Computed values

- ordered Ga0.5Al0.5N (space group Pmc21, No. 26): r2SCAN volume 10.9 Å³/atom
- lithium zinc tantalum fluoride LiZn2Ta2F15 (space group R-3c, No. 167): G0W0 from r2SCAN calculated direct–fundamental quasiparticle gap difference (G₀W₀, electron–hole interaction neglected) 0.01 eV
- CsCdThPSe2 (space group Cmcm, No. 63): r2SCAN+rVV10 G 21 GPa, tensile modulus 52 GPa
- K12BaY13SbS25 (space group P1, No. 1): r2SCAN volume 26.3 Å³/atom
- Sr2(AsO4)Cl (space group Cmce, No. 64): r2SCAN density ρ 4.07 g/cc, formation energy with respect to competing phases -11 meV/atom, atomization energy per atom 5.01 eV/atom
- calcium indium nitride CaInN (space group Pmma, No. 51), (001)-oriented surface: r2SCAN E_surf 0.43 J/m²
- silver molybdenum oxide AgMo3O10 (space group P2/c, No. 13): r2SCAN+U maximum local magnetic moment 0.39 μB, spontaneous magnetization 0.00 T, energy by which FM order is favored over the best competing order -44 meV per magnetic atom
- K4YSb3Te8 (space group R-3m): r2SCAN+rVV10 formation energy from the elements -0.85 eV/atom
- vanadium silicide V7Si (space group I4/mmm, No. 139): r2SCAN density ρ 6.09 g/cc, formation energy with respect to competing phases 69 meV/atom, atomization energy per atom 4.87 eV/atom
- aluminum niobium chloride AlNbCl8 (space group Cmcm, No. 63), start: r²SCAN: G0W0 from r2SCAN minimum over k of E_c(k) − E_v(k) in r2SCAN-based G0W0 4.78 eV, lowest direct bandgap relative to the fundamental bandgap (one-shot GW from r2SCAN) 0.02 eV
- Cs2Rb2PdTe2Cl2 (space group Cmmm): r2SCAN+rVV10 formation energy from the elements -1.55 eV/atom
- Ba2Zn(BO3)2 (space group C2/m, No. 12): r2SCAN bulk elastic modulus 84 GPa
- zirconium copper nitride Zr2CuN (space group P63/mmc, No. 194): r2SCAN G 30 GPa, tensile modulus 84 GPa
- scandium copper silicide Sc2CuSi (space group I41md, No. 109): r2SCAN+rVV10 magnetic moment per atom 0.00 μB/atom
- molybdenum gallium germanide Mo3Ga2Ge4 (space group Fdd2, No. 43): r2SCAN+rVV10 density ρ 8.85 g/cc, atomization energy per atom 4.61 eV/atom, electronic density of states at the Fermi level N(E_F) 0.538 per eV per atom
- gallium chromium vanadium oxide GaCr2VO6 (space group C2/c, No. 15): HSE06 calculated VBM–CBM gap 2.84 eV